compound & symmetry & method & remark & E$_{form}$ [eV per atom] & observed \\
\hline
YMn2GeSi & I4mm & GGA-PBEsol & - & -0.60 & - \\
ZrSnSSe3 & Cm & rVV10 & doubtful: it relaxed to a cell whose proportions differ from the given one's by over 8% & -0.90 & - \\
Cd$_2$Zn$_2$SSe$_3$ & #156 & LDA & - & -0.63 & - \\
YScAu2Ga2 & P-3m1 & HSE & doubtful: it includes the strain energy of another functional's geometry & -0.86 & - \\
In$_2$Ga$_2$AlSb$_5$ & #160 & AM05 & doubtful: it includes the strain energy of another functional's geometry & -0.09 & - \\
CuAlSe$_2$ & #84 & r²SCAN & - & -0.64 & - \\
LaZn$_2$Ga$_3$ & #191 & GGA-PBEsol & - & -0.36 & - \\
SrRuIrO$_6$ & #149 & WC & doubtful: it includes the strain energy of another functional's geometry & -1.42 & - \\
SrCrGe & #129 & SevenNet-0 (machine-learned potential) & not the ground state & -0.26 & - \\
Cs$_2$SrSn$_2$Se$_3$S & #8 & r²SCAN & - & -1.27 & - \\
NbMo$_4$Pt$_2$Ru & #115 & r²SCAN+SOC & - & -0.21 & - \\
Mg$_2$Zn$_5$S$_7$ & #160 & r²SCAN & - & -1.18 & - \\
ZrSi & F-43m & optPBE-vdW & - & 0.36 & ZrSi (phase not stated): formation enthalpy -154.81 kJ/mol (298 K) \\
LiYPtSn & F-43m & LDA & - & -0.99 & - \\
YTa$_2$Rh$_3$ & #123 & r²SCAN & - & -0.53 & - \\
Ag$_2$CdSnS$_4$ & #121 & LDA & - & -0.40 & Ag2CdSnS4 (phase not stated): formation enthalpy -383.3 kJ/mol, or -0.4966 eV/atom (298 K) \\